Ga-site vacancy close to the Al2O3/In0.5Ga0.5As(001) interface (As-terminated substrate), interface 1, upper (001) surface of In0.5Ga0.5As, As-terminated, adjoining Al2O3: site 8.3 Å within In0.5Ga0.5As, bonded to 4 As
functional: HSE
remark: one site in one model; a metastable level; not converged with the cell's size; a broken-symmetry spin state; this method missed its lab check
thermodynamic charge transition level ε(-1/-2) referenced to the In0.5Ga0.5As valence band maximum: 0.15 eV
(-1/-2) charge transition level below the CBM of In0.5Ga0.5As: 0.37 eV
E(-1/-2) − E_V, with E_V of amorphous Al2O3: 4.21 eV
energy from the -1/-2 transition level up to the amorphous Al2O3 CBM: 1.23 eV